Computed values

Li7Si2 in P-3m1, no. 164, spin-orbit: if heavy by r²SCAN => ρph(300 K) along the best-conducting direction (r2SCAN, SOC-corrected where applicable) 19.61 μΩ-cm, ratio of worst-direction to best-direction resistivity in r2SCAN, after any SOC correction 1.87, electron-phonon resistivity at 77 K in the Ziman approximation 2.22 μΩ-cm, relative increase in electron-phonon resistivity with temperature at room temperature in r²SCAN (spin-orbit correction included, if any) 0.416 % per K, electron transport relaxation time τtr at room temperature (Drude model, r2SCAN, incl. any SOC correction) 14.8 fs, r2SCAN plasma energy including any spin-orbit correction 3.78 eV
vanadium(II) fluoride in Pnma, no. 62, temperature: 300 by Boltzmann equation in r2SCAN+U => r2SCAN+U average phonon linewidth-to-frequency ratio at room temperature 1.4 %, relative contribution of phonon coherences to the lattice thermal conductivity at room temperature (BTE, r2SCAN+U) 5.00 %
TaIrSn in F-43m, no. 216 by TASK => computed TASK band gap indirectness (E_dir − Eg) 0.80 eV
Sc5Ta2B12 in P2/m, no. 10 by r²SCAN => magnetization M 0.00 μB/atom
Li2CuTaTe4 in P-42m, no. 111, temperature: 300 by HSE06 => lattice thermal conductivity along the c axis at room temperature (BTE, HSE06) 4.77 W m-1 K-1
ScIn(BO3)2 in R-3, no. 148 by r²SCAN => bulk modulus B0 175 GPa
Hf2AsSe2 in R-3m, no. 166 by r2SCAN+D4 => magnetization M 0.00 μB/atom
anti-NiAs-type niobium nitride, spin-orbit: if heavy by r²SCAN => ρ(300 K) for 8 nm × 8 nm wire (r2SCAN, SOC-corrected where applicable) 31.4 μΩ-cm
CdIn7Ga2ON9 in P1 by r²SCAN => mass density 6.76 g/cc, decomposition energy ΔEd (compound minus competing phases) 60 meV atom⁻¹, cohesive energy 3.76 eV atom⁻¹
Nb9Ge2Sb(0001) surface in P-3c1, no. 165 by r²SCAN => surface energy per unit area 1.98 J/m2
ScAuSi in F-43m, no. 216, gap: G0W0, wavelength: 365, period: 100, width: 30, height: 150 by Meep, on r2SCAN with the gap of G0W0 from r2SCAN => WGP ER (λ = 365 nm) 37.6 dB, wire-grid polarizer transmittance at 365 nm 64 %
Cu2ZnSiSe2S2 in C2, (100) surface by r²SCAN => surface energy per unit area 0.43 J/m2
FeScF5 in C2/c, no. 15 by r2SCAN+U => V/N 13.4 A^3/atom
PdHgAs(112) surface in I4/mmm, no. 139 by PBEsol => vacuum work function 4.81 eV
Ru2Si(210) surface in Fm-3m, no. 225 by r²SCAN => vacuum work function 4.86 eV
boron monosulfide in C2/m, no. 12 by optB86b-vdW => V/N 14.1 A^3/atom
TiTa4W4Sn in R3m, no. 160 by Meep, on r2SCAN => wire-grid polarization extinction ratio (PER) at 248 nm 35.8 dB, WGP transmittance T at λ = 248 nm 48 %
K2Ge2O3(301) surface in I2_13, no. 199 by r²SCAN (remark: may be polar) => surface energy per unit area 0.58 J/m2
ordered CdGeAs1.5P0.5(310) surface in C2, no. 5 by r2SCAN+rVV10 => surface energy per unit area 0.79 J/m2
Ag3Au3Ge10P12 in R3m, no. 160 by r²SCAN => E_form -0.06 eV atom⁻¹
Mn4FeAs4(210) surface in I4/m, no. 87 by r²SCAN => vacuum work function 4.56 eV
TiW4 in R-3m, no. 166 by r²SCAN => width of the hyperbolic energy window 0.00 eV, C* 2, CIELAB lightness 80, CIELAB red–green component 1, colour coordinate b* 2, plasma energy (minimum over polarisation directions) 4.59 eV
TaNb2Mo3 in P-3m1, (11-20) surface by r²SCAN => vacuum work function 4.54 eV
Y2ZnGe3 in P6/mmm by r²SCAN => mass density 6.24 g/cc, decomposition energy ΔEd (compound minus competing phases) 105 meV atom⁻¹, cohesive energy 4.19 eV atom⁻¹, DOS at the Fermi level 0.30 per eV per atom